First-principles data

| Formula | Symmetry | Theory | Result |
|---|---|---|---|
| lead(II) sulfide | P6₃/mmc, hexagonal | r²SCAN+rVV10 | average Bader volume per Pb atom 28.7 Å3; average Bader volume per S atom 33.6 Å3 |
| ZrCoZn5 | P4/mmm | r2SCAN | logarithmic derivative of the magnetic moment with respect to volume 1.06; bulk modulus 101 GPa |
| LaSeS | P2₁/c, monoclinic | r2SCAN | average volume per atom 25 A^3/atom |
| VRh₄Zn₃ | Pmmm, orthorhombic | r2SCAN | logarithmic derivative of the magnetic moment with respect to volume 3.30; bulk modulus 202 GPa |
| ScPt₅ | C2/m, monoclinic | r2SCAN | plasma frequency 3.72 eV; square root of the mean-square Fermi velocity 3.11 ×10⁵ m/s; ρλ 12.9 ×10⁻¹⁶ Ω m²; minimum plasma frequency 3.14 eV; largest principal value of ω_p 4.25 eV; resistivity–mean free path product along the best axis 10.9 ×10⁻¹⁶ Ω m² |
| Hf₁₂In₃Bi | P4/mmm, tetragonal | r2SCAN | imaginary part of the dielectric constant due to interband transitions at 0.5 eV 80; imaginary part of the dielectric constant due to interband transitions at 0.75 eV 60; imaginary part of the dielectric constant due to interband transitions at 1 eV 53; imaginary part of the dielectric constant due to interband transitions at 1.25 eV 42; imaginary part of the dielectric constant due to interband transitions at 1.5 eV 31; imaginary part of the dielectric constant due to interband transitions at 2 eV 20 |
| SbCNS₃F₆ | P1̄, triclinic | r²SCAN+rVV10 | distance between the nearest carbon and nitrogen atoms 1.29 Å; distance between the nearest nitrogen and sulfur atoms 1.59 Å; distance between the nearest carbon and sulfur atoms 1.75 Å; distance between the nearest antimony and fluorine atoms 1.88 Å; d_NN(S–S) 2.03 Å |
| Cs₃Na₂PuBr₉ | P3̄m1, trigonal | r²SCAN+rVV10 | average volume per atom 36 A^3/atom |